DFT results

Formula	Space group	Case	Functional	Remark	Emission width at 0 K (hole capture at charge 0) [eV]
monoclinic HfO2	P21/c	Se on O's site, on the O site with 3 Hf neighbours at a mean 2.08 Å, net spin 1 μB at charge +1 and 0 μB at charge 0	DD-r²SCAN	it has rearranged away from the named sites; one charge is never the lowest (negative U); the host also self-traps holes; such values missed their lab check	0.46